Q: What does DFT-PBEsol give for Si substituting for Ga (next to 4 Co and 4 Fe) in FeCo3Ga4 in P4/mmm (1 in 16)?
A: The a-axis length is 2.837 angstrom, the length of lattice vector c is 11.32 angstrom, the average of the 8 shortest interatomic distances from the doping site is 2.404 angstrom and the per-atom volume change ΔV/V0 is -0.718 %.